Computed values

We ran SevenNet-0 (machine-learned potential) on a neutral missing Hf atom (site 2 of 2) in trigonal Hf3TaNb2C6 (P-3m1) (36-atom cell, from the pure elements) and found that its formation energy is 5.7 eV.
We ran DFT-PBEsol on a neutral O vacancy (site 1 of 3) in Li3AsO4 (Pmn21) (32-atom cell, from the pure elements) and found that its formation energy is 3.3 eV.
When a neutral missing Y atom in monoclinic YNbO4 (24-atom cell, from the pure elements) is calculated with DFT-PBEsol, the formation energy is 14.9 eV.
When a neutral O interstitial in θ-Al2O3 (30-atom cell, Al-rich) is calculated with SevenNet-l3i5 (machine-learned potential), the formation energy is 7.5 eV.